## TiRhCu2Al8 (P422)
SevenNet-0 (machine-learned potential) results
remark: doubtful: it relaxed to a cell whose proportions differ from the given one's by over 8%; without LO-TO splitting
highest zone-center phonon frequency: 333 cm-1

## K2ClBr (R-3m), +2.25% biaxial strain in the (0001) plane
DFT-LDA results
lowest optical phonon at the zone centre (negative if imaginary): 96.56 cm⁻¹

## TiSiO<sub>4</sub> (titanium orthosilicate) (Cmmm)
GGA-PBEsol results
remark: without LO-TO splitting
highest zone-center phonon frequency: 850 cm-1

## Ti2WNiSi4 (Pm)
GGA-PBE results
remark: doubtful: it includes the strain energy of another functional's geometry
formation energy: -0.38 eV/atom

## BeGeP<sub>2</sub> (R3m)
DFT-LDA results
volume: 16.9 Å³/atom

## TiS2 (P-3m1), +1% biaxial strain in the (0001) plane
GFN1-xTB (tight binding) results
remark: doubtful: it relaxed to a cell whose proportions differ from the given one's by over 8%
lowest optical phonon at the zone centre (negative if imaginary): 218.3 cm⁻¹

## PtPdSi (F-43m)
GGA-PBEsol results
volume: 15.1 Å³/atom

## ScGa2AlO6 (Cm), at 3 GPa
GGA-PBE results
lattice constant a: 11.03 Å
lattice constant b: 3.026 Å
lattice constant c: 6.502 Å
density: 4.890 g/cm³
mean distance to the nearest neighbour: 1.907 Å